DFT results

At the r2SCAN+rVV10 level, HfI4(ads) on clean Ir(111) (molecular adsorbate, areal density 0.98 nm⁻²) (remark: this method missed its lab check; partly dissociated, with a bond stretched by over 18%; at best metastable, as a reacted form is lower in r2SCAN+rVV10) shows an adsorbate binding energy Eb (more negative = stronger binding) of -4.25 eV.
At the ωB97M-V//ωB97X-D3(BJ) level, the gas-phase dissociative electron attachment e⁻ + Rh(SiH3)(CO) → Rh(CO)⁻ + SiH3 (remark: not checked against measurements) shows a thermodynamic threshold (T = 0 K) of 1.85 eV.
According to LC-ωPBE-D3(BJ)/SMD//B3LYP-D4, the reaction of the SiGe oxide model cluster GeF3-OSiH3 with HF and H3O⁺ in water that breaks the Ge–O bond (associative reaction path, 1 M etchant as a preformed complex, 3 added explicit waters) (remark: this method missed its lab check; no saddle was found, so a constrained structure stands in for it; in ωB97M-V/SMD it lies below a neighboring minimum, so is no barrier from that side) has a ΔG at 25 °C from the separated reactants to the first transition state (Ge–F bond formation with hydrogen transfer) of 34.5 kJ/mol.
According to ωB97M-V//ωB97X-D3(BJ), gaseous Ti(vinyl)(OMe)3 (name: trimethoxo(vinyl)titanium) (remark: not checked against measurements) has an ionization energy without geometry relaxation of 9.25 eV, an adiabatic ionization energy of 8.10 eV, an AEA of 0.66 eV and a VDE (anion) of 1.42 eV.
According to PBEsol on HSE06 geometries, the oxygen-boron pair (O_C–B_Si) in 4H-silicon carbide (4H, charge state 0, S = 1/2, hexagonal C and quasi-cubic Si sites, approximately Cs symmetry) has a sum of B atomic spin populations of 0.20 electrons, a sum of C atomic spin populations of 0.24 electrons, a sum of O atomic spin populations of 0.03 electrons and a sum of Si atomic spin populations of 0.53 electrons.
At the optB88-vdW//rev-vdW-DF2 level, CH2N(ads) → HCN(ads) + H(ads) on Si-terminated NbSi2(10-12) (remark: the same calculation in rev-vdW-DF2 missed its lab check; the surface itself rearranges) shows a reaction barrier measured from the adsorbed reactant of 1.39 eV.
According to r2SCAN+rVV10, the etch step (*Si)GeH2Cl + HF(g) → *SiH + GeH2ClF(g) (HF breaking the last Ge-Si back bond) on Si(111), with one H on each top Si atom (1.15 nm² cell) has a ΔE_ZPE, adsorbed reactant to TS of -0.11 eV, a ΔZPE (separated reactants → TS) of -0.06 eV, a zero-point energy correction to the adsorption energy prior to reaction of 0.05 eV and a zero-point energy correction to the reaction energy from separated reactants to separated products of 0.01 eV.
According to LAK on r2SCAN geometries, an O atom (bonded to 2 In and 1 Ga; 3.17 Å from the defect) at an O vacancy (charge 0; the missing O was bonded to 1 In, 2 Ga and 1 Zn; nearest metals Ga at 1.6 Å, In at 1.7 Å, Ga at 2.5 Å, Zn at 2.6 Å and In at 3.8 Å) in amorphous mixed oxide of indium, gallium and zinc in the atomic proportions 1:2:1 (remark: such values missed their lab check; a learned potential made the glass) has a ¹⁷O quadrupolar coupling constant C_Q of 3.11 MHz.